Calculated properties

According to PBEsol+DMFT, Sr2FeIr4Ge3 [P-4m2] has a long-time d-shell moment in the paramagnet (maximum over sites) of 2.494 μ_B and a largest instantaneous d-electron local moment of 2.732 μ_B.